First-principles data

Formula; Symmetry; System; Method; Remark; Result
cleavage of adsorbed cyclo[CH(SiI₂)CHCHCHCH] into adsorbed cyclopentadienyl and adsorbed SiI₂ on the Si-terminated NbSi₂(101̄2) surface; -; -; optB88-vdW//rev-vdW-DF2; "not checked against measurements; a bond is so stretched that an adsorbate may be little more than its pieces; the surface itself rearranges"; ΔE of reaction with adsorbates at infinite separation 0.35 eV
gas-phase dissociation Cu(NMe2)2 → Cu(NMe2) + NMe2; -; -; ωB97M-V//ωB97X-D3(BJ); not checked against measurements; 0 K bond dissociation energy 2.45 eV
the reaction SiBr* + H* → HBr* + Si* on Si-terminated C49-TiSi2(021) (axes a < c < b); -; -; r2SCAN+rVV10//rev-vdW-DF2; not checked against measurements; ΔE of reaction with adsorbates at infinite separation 1.68 eV
Si-O bond-breaking step in wet etching of Hf silicate by aqueous HF₂⁻ (cluster model Si(OH)₃-OHf(OH)₃); -; 3 additional explicit water molecules, 1 M etchant, associative mechanism; LC-ωPBE-D3(BJ)/SMD//B3LYP-D4; "this method missed its lab check; includes the metal's uptake of water; the metal may hold too few waters; forms with a further bridge, which can be much lower, were left out"; "free energy of the pre-reaction complex with respect to the isolated reactants at 25 °C -48.7 kJ/mol; G(TS1) − G(separated reactants) for Si–F bond formation with H transfer at 25 °C 8.2 kJ/mol; ΔG of the adduct intermediate with respect to the separate reactants at 25 °C -28.1 kJ/mol; ΔG(isolated reactants → transition state 2) for cleavage of the Si–O bond at 25 °C -17.7 kJ/mol; ΔG(separated reactants → product complex) at 25 °C -59.2 kJ/mol"
InGaZnO₄ in the amorphous phase; -; "O atom (bonded to 1 In, 2 Ga and 2 Zn; 3.66 Å from the defect) at interstitial H (charge -1; as H on metal; nearest metals Zn at 1.7 Å, In at 1.8 Å, Ga at 2.9 Å, Zn at 3.0 Å and In at 3.2 Å)"; HSE06 on r2SCAN geometries; "such values missed their lab check; a learned potential made the glass; usually not the lowest form at this charge; includes a lasting rearrangement of the glass"; nuclear quadrupole coupling constant C_Q of ¹⁷O 2.12 MHz
AbA CaC-stacked van der Waals heterostructure of monolayer MoSSe (S-Mo-Se, S side down) on monolayer MoSe₂; -; stacking listed bottom to top, anions in uppercase, layers strained to a common in-plane lattice constant; optB86b-vdW; not checked against measurements; "Δφ (electrostatic potential in vacuum, above minus below) 687.6 mV; ω_shear (rigid layers) 17.7 cm-1; rigid-layer compressional mode frequency 31.1 cm-1"
IrSi; Pnma; free-standing 0.63 nm thick (001) film, 8 atomic layers, both faces Si-terminated and cut 0.89 Å above the next Ir layer, 300 K, current along [100]; r2SCAN; not checked against measurements; "ballistic conductance per unit width for a Fermi level shift of -0.2 eV 3.42 G₀/nm; ballistic conductance per unit width for a Fermi level shift of -0.1 eV 2.19 G₀/nm; ballistic conductance per unit width for a Fermi level shift of +0.1 eV 1.81 G₀/nm; ballistic conductance per unit width for a Fermi level shift of +0.2 eV 1.71 G₀/nm"
formation of [Cr(NH₃)₄(H₂O)₂]³⁺ from [Cr(NH₃)₃(H₂O)₃]³⁺ and NH₃ in water with loss of H₂O; -; -; PBE0-D3(BJ)/SMD//B3LYP-D4 with no outer waters; "the same calculation in ωB97M-V/SMD missed its lab check; the method's mean absolute error on like measurements is 8.8 log units"; log10 of the stability constant at 25 °C 7.2